## monoclinic Na4LiInO4 [C2, monoclinic]
r²SCAN+D3(BJ)-ATM results
remark: doubtful: it includes the strain energy of another functional's geometry
Li5InO4–Na5InO4 mixing energy (C2/m endmembers as reference): 31.12 meV/atom